First-principles data

PBEsol + harmonic transition-state theory on rescaled r2SCAN geometries and vibrations run on cubic cobalt monosilicide (P213), iodine diffusing interstitially, resting configuration: I substitutes for Si and expels it, in 1 bar HI + 1 bar H2, ideal dilute solution without compound formation (remark: not checked against measurements; the small cell strains the interstitial, raising its energy; the small cell strains the saddle, raising its energy; one saddle of the network is mostly a move of host atoms, with an assumed prefactor) finished: log₁₀ of the permeability Φ (atoms m⁻¹ s⁻¹) at 100 °C = -171.8, log₁₀ of the permeability Φ (atoms m⁻¹ s⁻¹) at 400 °C = -88.3, log₁₀ of the permeability Φ (atoms m⁻¹ s⁻¹) at 800 °C = -49.5
r2SCAN+rVV10 + harmonic transition-state theory on rescaled r2SCAN geometries and vibrations run on trigonal divanadium nitride (P-31m), boron diffusing interstitially, fast-diffusion direction, which lies in the (001) plane, B2H6/H2 atmosphere at 1 bar per gas, dilute-limit model excluding compound formation (remark: not checked against measurements; the lowest interstitial has a host atom off its site, which may take a high barrier to reach; in the undisturbed crystal it would dissolve less, bind to vacancies more strongly and perhaps move faster; one saddle of the network is mostly a move of host atoms, with an assumed prefactor; beyond the dilute limit, so only a formal value) finished: log₁₀ of the permeability Φ (atoms m⁻¹ s⁻¹) at 100 °C = -11.4, log₁₀ of the permeability Φ (atoms m⁻¹ s⁻¹) at 400 °C = 5.9, log₁₀ of the permeability Φ (atoms m⁻¹ s⁻¹) at 800 °C = 14.0